{"compound": "S substituting for Si at the (113) twin boundary in C54 TiSi2", "system": "substituting for Si 1.6 Å from the boundary plane, one solute atom per 0.72 nm², with a the shortest axis and c the longest", "method": "DFT-r2SCAN", "remark": "not checked against measurements", "energy change on moving the solute from a substitutional site in bulk TiSi₂ to the segregation site [eV]": 0.00}